Ta2W3VC6 (Cm) | WC | density of states within about 0.4 eV of the Fermi level 0.531 states/eV per atom